Computed values

## tetragonal Ag₂CdGeTe₄ in No. 111
HSE06 with spin-orbit coupling results
bandgap calculated using HSE06 with SOC: 0.00 eV
signed inversion gap at the HSE06 level (positive if normal, negative if inverted): 0.17 eV

## cubic Li₃In₃Sn₅ in No. 215
HSE06 with spin-orbit coupling results
bandgap calculated using HSE06 with SOC: 0.00 eV
signed inversion gap at the HSE06 level (positive if normal, negative if inverted): -0.31 eV